We ran rev-vdW-DF2 with HSE06 band edges on a Pd-on-Mg substitution in normal spinel MgAl2O4 (μi = μi(pure element) for every species) (remark: not checked against measurements) and found that its formation energy with the Fermi level at midgap is 7.67 eV and its lowest-formation-energy charge state at midgap is 0.00 e.
We ran DFT-HSE06 on a Br-on-F substitution in trigonal YOF (μi = μi(pure element) for every species) (remark: not checked against measurements) and found that its formation energy with the Fermi level at midgap is 5.91 eV, its lowest-formation-energy charge state at midgap is 0.00 e, its formation energy E_f of the defect with charge +2 for a Fermi level at the top of the valence band is 3.78 eV and its formation energy E_f of the defect with charge 0 for a Fermi level at the top of the valence band is 5.91 eV.
When a Gd-on-La substitution in rhombohedral LaAlO3 (R-3c, no. 167) (μi = μi(pure element) for every species) is calculated with rev-vdW-DF2 with HSE06 band edges (remark: a lower state may be missing; the guest's 4f shell is frozen; not checked against measurements), the formation energy with the Fermi level at midgap is 0.27 eV and the lowest-formation-energy charge state at midgap is 0.00 e.
When an interstitial Mn atom in alpha-As2Se3 (μi = μi(pure element) for every species) is calculated with rev-vdW-DF2 with HSE06 band edges (remark: a lower state may be missing; not checked against measurements), the formation energy with the Fermi level at midgap is 0.24 eV and the lowest-formation-energy charge state at midgap is 2 e.
When a Ce-on-Nb substitution in B-Nb2O5 (μi = μi(pure element) for every species) is calculated with rev-vdW-DF2 with HSE06 band edges (remark: not checked against measurements), the formation energy with the Fermi level at midgap is 0.26 eV and the lowest-formation-energy charge state at midgap is -1 e.
When an interstitial Co atom in 2H-MoSe2 (μi = μi(pure element) for every species) is calculated with DFT-HSE06 (remark: a lower state may be missing; a hybrid suits this metal reservoir poorly; not checked against measurements), the formation energy with the Fermi level at midgap is 1.18 eV, the lowest-formation-energy charge state at midgap is 1 e, the formation energy E_f of the defect with charge +1 for a Fermi level at the top of the valence band is 0.47 eV, the formation energy E_f of the defect with charge 0 for a Fermi level at the top of the valence band is 1.57 eV and the formation energy E_f of the defect with charge -1 for a Fermi level at the top of the valence band is 2.88 eV.
When a Sn-on-Se substitution in tetragonal ordered Mg0.5Zn0.5Se (P-4m2, no. 115) (ordered compound, μi set to the pure elements) is calculated with rev-vdW-DF2 with HSE06 band edges (remark: not checked against measurements), the formation energy with the Fermi level at midgap is 4.07 eV and the lowest-formation-energy charge state at midgap is 0.00 e.
We ran DFT-HSE06 on a Bi-on-Te substitution in zinc-blende CdTe (μi = μi(pure element) for every species) (remark: not checked against measurements) and found that its formation energy with the Fermi level at midgap is 2.11 eV, its lowest-formation-energy charge state at midgap is -1 e, its formation energy E_f of the defect with charge +1 for a Fermi level at the top of the valence band is 2.16 eV, its formation energy E_f of the defect with charge 0 for a Fermi level at the top of the valence band is 2.30 eV and its formation energy E_f of the defect with charge -1 for a Fermi level at the top of the valence band is 2.90 eV.
When interstitial Co in zinc-blende InSb (F-43m) (with the pure elements as reservoirs) is calculated with rev-vdW-DF2 with HSE06 band edges (remark: an unsure finite-size correction; a lower state may be missing; not checked against measurements), the formation energy with the Fermi level at midgap is 2.04 eV and the lowest-formation-energy charge state at midgap is 1 e.
When an interstitial Mn atom in C40 MoSi2 (μi = μi(pure element) for every species) is calculated with r2SCAN with HSE06 band edges (remark: an unsure finite-size correction; a lower state may be missing; not checked against measurements), the formation energy with the Fermi level at midgap is 4.54 eV and the lowest-formation-energy charge state at midgap is -1 e.
We ran DFT-HSE06 on Mg on La's site in hexagonal La2O3 (P-3m1) (with the pure elements as reservoirs) (remark: a hybrid suits this metal reservoir poorly; not checked against measurements) and found that its formation energy with the Fermi level at midgap is 3.38 eV, its lowest-formation-energy charge state at midgap is -1 e, its formation energy E_f of the defect with charge +2 for a Fermi level at the top of the valence band is 2.82 eV, its formation energy E_f of the defect with charge +1 for a Fermi level at the top of the valence band is 3.34 eV and its formation energy E_f of the defect with charge -1 for a Fermi level at the top of the valence band is 5.99 eV.
When Co on Sn's site in Zn2SnO4 (P4122) (with the pure elements as reservoirs) is calculated with rev-vdW-DF2 with HSE06 band edges (remark: not checked against measurements), the formation energy with the Fermi level at midgap is 2.38 eV and the lowest-formation-energy charge state at midgap is 0.00 e.